Q: What does ωB97X-D3(BJ) give for gaseous BH3⁺ (doublet, cation of: borane)?
A: The Hirshfeld charge of the boron atom is 0.57 e, the minimum Hirshfeld charge on a single H atom is 0.07 e, the max. Hirshfeld charge on one H atom is 0.18 e, the B Hirshfeld spin population is 0.47, the least positive Hirshfeld spin population of any hydrogen atom is 0.01 and the maximum Hirshfeld spin population on a single H atom is 0.26.